DFT results

Sr2Pb3O8 in No. 12
functional: r2SCAN meta-GGA
calculated spin-orbit-corrected direct band-gap energy: 1.85 eV

Ti2Ru in No. 139
functional: r2SCAN meta-GGA
ħω_p (intraband, unscreened): 4.55 eV
minimum unscreened plasma energy over polarizations: 3.14 eV
lowest volume plasmon energy Ep: 10.27 eV
absorptance averaged over the solar spectrum in the opaque limit: 42 %
luminous transmittance of a 10 nm thick film: 13 %
hyperbolic window width: 0.00 eV

CeNiSn in Pnma
functional: r2SCAN meta-GGA
mean Ce Bader volume: 21.7 Å³
mean Ni Bader volume: 17.9 Å³
mean Sn Bader volume: 25.3 Å³

Zr5FeBi3 in No. 189
functional: r2SCAN meta-GGA
DOS at the Fermi level: 0.52 per eV per atom

Fe4OF7 in No. 8
functional: r²SCAN+U
mean Fe Bader volume: 9.3 Å³
mean O Bader volume: 13.9 Å³
mean F Bader volume: 13.2 Å³

CaBe2Ge2-type YIr2Si2
functional: r2SCAN meta-GGA
DOS at the Fermi level: 0.44 per eV per atom

TiRhPtCu in No. 47
functional: r2SCAN meta-GGA
real permittivity ε′ at 633 nm: 21
imaginary relative permittivity (2nk) at 633 nm: 51

MnGeF4 in No. 15
functional: r²SCAN+U
ΔE to next VB (same spin): 0.19 eV

Tl2PbCrCl6 in No. 2
functional: HSE06 hybrid DFT
calculated smallest direct gap: 2.80 eV
calculated band gap in the presence of spin-orbit coupling: 2.68 eV

Nd2As4O9 in No. 2
functional: r2SCAN meta-GGA
m*_DOS (electrons): 2.4 m_e
conduction band effective density of states Nc at 300 K: 9.2e+19 per cm³
ΔE to next CB: 0.19 eV
hole effective mass mp*: 2.2 m_e
effective hole mass for density of states calculations: 4.2 m_e
valence band effective density of states Nv at 300 K: 2.1e+20 per cm³

Rh2PtB2 in Cc
functional: r2SCAN meta-GGA
Rh 4d partial density of states at the Fermi level per eV per Rh atom: 0.44
Pt 5d partial density of states at the Fermi level per eV per Pt atom: 0.21
B 2p partial density of states at the Fermi level per eV per B atom: 0.12

C17H13F3N2O3S in No. 2
functional: r²SCAN+rVV10
calculated bandgap energy: 2.56 eV

Pd6Ag5Al in Cmmm
functional: r2SCAN meta-GGA
Pd 4d partial density of states at the Fermi level per eV per Pd atom: 0.14
Ag 4d partial density of states at the Fermi level per eV per Ag atom: 0.049
Al 3p partial density of states at the Fermi level per eV per Al atom: 0.26

Rb2ErTmSe4 in No. 10
functional: r²SCAN+rVV10
E_form: -2.03 eV/atom

TaPtGa in No. 194
functional: r2SCAN meta-GGA
Ta 5d partial density of states at the Fermi level per eV per Ta atom: 1.10
Pt 5d partial density of states at the Fermi level per eV per Pt atom: 0.35
Ga 4s partial density of states at the Fermi level per eV per Ga atom: 0.021
Ga 4p partial density of states at the Fermi level per eV per Ga atom: 0.23

Ba2Pt3Sn5 in No. 72
functional: r2SCAN meta-GGA
EFG Vzz (Ba): 3.09 ×10²¹ V/m²
EFG asymmetry parameter η at the Ba site: 0.33
Ba NQCC (absolute value): 17.7 MHz
frequency of the uppermost Ba NQR line: 8.99 MHz